DFT results

We ran DFT-r2SCAN on Zr$_{2}$Rh$_{2}$BiSb [No. 115] and found that its maximum zone-centre phonon frequency ω$_{max}$ of the modelled cell is 216.7 cm⁻¹ and its mixing enthalpy with respect to F$\bar{4}$3m ZrRhSb and F$\bar{4}$3m ZrRhBi is 2.040 meV/atom.
We ran PET-OMat-S (machine-learned potential) on MgCdB4C4 [P2/m] and found that its maximum zone-centre phonon frequency ω$_{max}$ of the modelled cell is 1130 cm⁻¹.
We ran HSE06+D3(BJ) on Sb [No. 12] and found that its maximum zone-centre phonon frequency ω$_{max}$ of the modelled cell is 157.1 cm⁻¹.
We ran PBE0-1/3 on K$_{2}$MgBrClI$_{2}$ [No. 71] and found that its maximum zone-centre phonon frequency ω$_{max}$ of the modelled cell is 260.2 cm⁻¹.
When Mg$_{3}$ZnHg$_{2}$O$_{6}$ [No. 6] is calculated with DFT-HSE06, the maximum zone-centre phonon frequency ω$_{max}$ of the modelled cell is 714.1 cm⁻¹ and the mixing enthalpy with respect to R$\bar{3}$m Zn$_{2}$HgO$_{3}$ and R$\bar{3}$m Mg$_{2}$HgO$_{3}$ is -1.232 meV/atom.
We ran SevenNet-0+D3(BJ) (machine-learned potential) on Lu3InGaN5 [Imm2] and found that its maximum zone-centre phonon frequency ω$_{max}$ of the modelled cell is 534.5 cm⁻¹.
When BiScO$_{3}$ [No. 161] is calculated with MACE-MPA-0 (machine-learned potential), the maximum zone-centre phonon frequency ω$_{max}$ of the modelled cell is 619.5 cm⁻¹.
When Rb$_{2}$MnGeS$_{4}$ [No. 121] is calculated with DFT-HSE06, the maximum zone-centre phonon frequency ω$_{max}$ of the modelled cell is 395.3 cm⁻¹ and the maximum spin magnetic moment on a single atom is 4.516 μ_B.
We ran DFT-PBEsol on YIn$_{3}$O$_{6}$ [No. 146] and found that its maximum zone-centre phonon frequency ω$_{max}$ of the modelled cell is 583.6 cm⁻¹ and its mixing enthalpy with respect to R$\bar{3}$c In$_{2}$O$_{3}$ and R$\bar{3}$c Y$_{2}$O$_{3}$ is 14.60 meV/atom.
When LiNbOsSn [F-43m] is calculated with MACE-MPA-0 (machine-learned potential), the maximum zone-centre phonon frequency ω$_{max}$ of the modelled cell is 391.9 cm⁻¹.
We ran DFT-r2SCAN on Na$_{2}$NiPd$_{2}$ [No. 12] (remark: doubtful) and found that its maximum zone-centre phonon frequency ω$_{max}$ of the modelled cell is 281.5 cm⁻¹ and its mixing enthalpy with respect to Immm Na$_{2}$Pd$_{3}$ and Immm Na$_{2}$Ni$_{3}$ is -16.89 meV/atom.
When LiAg$_{5}$In$_{2}$Al$_{4}$Se$_{12}$ [No. 82] is calculated with DFT-r2SCAN, the maximum zone-centre phonon frequency ω$_{max}$ of the modelled cell is 380.1 cm⁻¹ and the mixing enthalpy with respect to I$\bar{4}$ Ag$_{3}$InAl$_{2}$Se$_{6}$ and I$\bar{4}$ Li$_{3}$InAl$_{2}$Se$_{6}$ is -0.691 meV/atom.
When Ba$_{4}$AsBiO [No. 107] is calculated with DFT-HSE06, the maximum zone-centre phonon frequency ω$_{max}$ of the modelled cell is 272.3 cm⁻¹.
We ran rVV10 on LaPtBr [No. 164] and found that its maximum zone-centre phonon frequency ω$_{max}$ of the modelled cell is 170.9 cm⁻¹.
We ran DFT-PBEsol on VFeO$_{3}$ [No. 161] (remark: doubtful: the result may have an error that comes from the set-up or the analysis) and found that its maximum zone-centre phonon frequency ω$_{max}$ of the modelled cell is 563.0 cm⁻¹.
We ran r2SCAN+D3(BJ) on ordered ScOI$_{0.75}$Br$_{0.25}$ [No. 8] and found that its maximum zone-centre phonon frequency ω$_{max}$ of the modelled cell is 578.9 cm⁻¹.
We ran DFT-PBEsol on PbSnF$_{4}$ [No. 38] and found that its maximum zone-centre phonon frequency ω$_{max}$ of the modelled cell is 332.9 cm⁻¹.
We ran EAM (force field) on Mg$_{2}$CuAgAl$_{2}$ [No. 12] and found that its maximum zone-centre phonon frequency ω$_{max}$ of the modelled cell is 353.9 cm⁻¹ and its mixing enthalpy with respect to Imma MgCuAl and Imma MgAgAl is 0.625 meV/atom.
We ran DFT-PBEsol on AgAlSeS [No. 24] and found that its maximum zone-centre phonon frequency ω$_{max}$ of the modelled cell is 420.4 cm⁻¹ and its mixing enthalpy with respect to I$\bar{4}$2d AgAlSe$_{2}$ and I$\bar{4}$2d AgAlS$_{2}$ is 5.188 meV/atom.
When cubic antiperovskite Sr$_{3}$GeO [No. 221] is calculated with DFT (LDA), the maximum zone-centre phonon frequency ω$_{max}$ of the modelled cell is 374.2 cm⁻¹.
When ordered NaMg$_{0.5}$Zn$_{0.5}$Sb$_{0.25}$As$_{0.75}$ [No. 42] is calculated with DFT-PBEsol, the maximum zone-centre phonon frequency ω$_{max}$ of the modelled cell is 274.2 cm⁻¹.
When CuAu$_{4}$Sn [No. 12] is calculated with DFT-PBEsol (remark: doubtful: the cells may differ in a second way, such as a distortion that only some of them made, so their differences needn't come from the stated change), the maximum zone-centre phonon frequency ω$_{max}$ of the modelled cell is 170.9 cm⁻¹.
We ran DFT (LDA) on LiCuIn$_{2}$Se$_{4}$ [No. 121] and found that its maximum zone-centre phonon frequency ω$_{max}$ of the modelled cell is 400.1 cm⁻¹.
When chalcopyrite CuAlS2 [I-42d] is calculated with DFT-PBEsol, the maximum zone-centre phonon frequency ω$_{max}$ of the modelled cell is 436.4 cm⁻¹.